Task: estimate the r²SCAN result for an O atom (bonded to 2 Ga and 1 Zn; 3.69 Å from the defect) at an O vacancy holding one H (charge -1; as H on metal; the missing O was bonded to 3 Ga; nearest metals Ga at 1.5 Å, Ga at 1.7 Å, Ga at 1.9 Å, Ga at 3.3 Å and Ga at 3.5 Å) in amorphous Ga-Zn mixed oxide with a molar Ga-to-Zn ratio of 5:1 (remark: such values missed their lab check; a learned potential made the glass; metals trap two of the electrons, and in HSE06 such forms are almost never as stable as charge +1).
Answer: ¹⁷O C_Q 5.97 MHz and EFG tensor asymmetry 0.25

Task: estimate the RPBE result for diffusion of the Mo self-interstitial along the (114)[1-10] symmetric tilt grain boundary in C11b MoSi2 (remark: not checked against measurements).
Answer: ΔE_seg (reference: same defect in bulk MoSi₂, negative = segregation favored) -5.34 eV